Computed values

MACE-MPA-0 (machine-learned potential) predicts that Li$_4$Au$_2$SiSn in R3m has a lowest q = 0 optical phonon frequency ν$_{opt}$ (minus sign if imaginary) of 47.51 cm^-1.
DFT (PBEsol) gives Zn$_2$SeTe in P3m1 ([1-100]–[0001] shear strain: +4.5%) a lowest q = 0 optical phonon frequency ν$_{opt}$ (minus sign if imaginary) of 41.01 cm^-1.
MACE-MPA-0 (machine-learned potential) gives PtCo$_2$Ru$_2$Si$_{10}$ in R3m a lowest q = 0 optical phonon frequency ν$_{opt}$ (minus sign if imaginary) of 38.20 cm^-1.
DFT (PBE) gives a sheet of Bi2Se2Te (+1% biaxial strain in its plane) a lowest q = 0 optical phonon frequency ν$_{opt}$ (minus sign if imaginary) of 38.17 cm^-1.
DFT (PBE) predicts that CuPt-ordered InGaP2 in R3m has a lowest q = 0 optical phonon frequency ν$_{opt}$ (minus sign if imaginary) of 64.23 cm^-1.
DFT (PBE) predicts that HgCdS$_2$ in P3m1 (biaxially strained by -2.4% in the (10-10) plane) has a lowest q = 0 optical phonon frequency ν$_{opt}$ (minus sign if imaginary) of 34.30 cm^-1.
PBE+D3(BJ) gives WMoS4 in P-6m2 (+2.25% biaxial strain in the (0001) plane) a lowest q = 0 optical phonon frequency ν$_{opt}$ (minus sign if imaginary) of 30.87 cm^-1 and an average high-frequency dielectric constant of 12.54.
PET-OMat-S (machine-learned potential) predicts that TaNbPt6 in P4/mmm has a lowest q = 0 optical phonon frequency ν$_{opt}$ (minus sign if imaginary) of 75.45 cm^-1.
PET-OMAD-S (machine-learned potential) gives Si$_3$Ge$_2$Sn in Imm2 a lowest q = 0 optical phonon frequency ν$_{opt}$ (minus sign if imaginary) of 62.78 cm^-1.
DFT (PBEsol) predicts that Al$_2$GaSb$_3$ in P3m1 (under biaxial strain of +2.4% in the (10-10) plane, other dimensions fixed) has a lowest q = 0 optical phonon frequency ν$_{opt}$ (minus sign if imaginary) of 44.46 cm^-1.
DFT (PBEsol) predicts that SnZnN$_2$ in R3m has a lowest q = 0 optical phonon frequency ν$_{opt}$ (minus sign if imaginary) of 91.63 cm^-1.
MACE-MPA-0 (machine-learned potential) gives rock-salt CsF (biaxially strained by +2% in the (001) plane) a lowest q = 0 optical phonon frequency ν$_{opt}$ (minus sign if imaginary) of 81.66 cm^-1.
SevenNet-0 (machine-learned potential) gives RuNiCuAl in P4mm (remark: doubtful: it relaxed to a cell whose proportions differ from the given one's by over 8%) a lowest q = 0 optical phonon frequency ν$_{opt}$ (minus sign if imaginary) of 118.8 cm^-1.
PET-OMat-S (machine-learned potential) predicts that CoPt$_5$Mn$_6$ in Pmmm has a lowest q = 0 optical phonon frequency ν$_{opt}$ (minus sign if imaginary) of 65.40 cm^-1.
DFT (PBE) gives Sn$_2$Pb$_3$Se$_2$Te$_3$ in I4mm a lowest q = 0 optical phonon frequency ν$_{opt}$ (minus sign if imaginary) of -73.23 cm^-1.
DFT (PBE) gives hexagonal Y$_2$O$_3$ in P-3m1 a lowest q = 0 optical phonon frequency ν$_{opt}$ (minus sign if imaginary) of 133.2 cm^-1, an average high-frequency dielectric constant of 4.416, a mean long-wavelength refractive index of 2.101 and an optical anisotropy Δn (n$_e$ − n$_o$) of -0.048. When Y2O3 (Ia-3) is measured, the electronic permittivity is 3.64 and the refractive index is 1.87 (at 5000 nm).
PET-OMAD-S+D3(BJ) (machine-learned potential) predicts that a two-dimensional structure of Sb$_3$GaSe$_4$Te$_2$ (in-plane strain: +1.5%, biaxial) has a lowest q = 0 optical phonon frequency ν$_{opt}$ (minus sign if imaginary) of 27.68 cm^-1.
MACE-MPA-0 (machine-learned potential) gives HfMgO$_3$ in R-3 a lowest q = 0 optical phonon frequency ν$_{opt}$ (minus sign if imaginary) of 121.8 cm^-1.
GFN1-xTB (tight binding) predicts that SnSi$_9$ in I-4 (at the lattice parameters of GeSi$_9$) has a lowest q = 0 optical phonon frequency ν$_{opt}$ (minus sign if imaginary) of 95.81 cm^-1.
DFT (PBE) gives ScLi$_6$Pb in R-3m a lowest q = 0 optical phonon frequency ν$_{opt}$ (minus sign if imaginary) of 34.30 cm^-1.
PET-OMat-S (machine-learned potential) predicts that CoPt3Si8 in R-3m has a lowest q = 0 optical phonon frequency ν$_{opt}$ (minus sign if imaginary) of 20.31 cm^-1.
PET-OMat-S (machine-learned potential) gives FeMgF$_4$ in Cmmm a lowest q = 0 optical phonon frequency ν$_{opt}$ (minus sign if imaginary) of 63.60 cm^-1.
PET-OMat-S (machine-learned potential) predicts that NiCoFe$_6$ in Amm2 has a lowest q = 0 optical phonon frequency ν$_{opt}$ (minus sign if imaginary) of 142.7 cm^-1.
DFT (PBEsol) gives β-Sn in I41/amd (+2% biaxial strain in the (001) plane) a lowest q = 0 optical phonon frequency ν$_{opt}$ (minus sign if imaginary) of 36.64 cm^-1.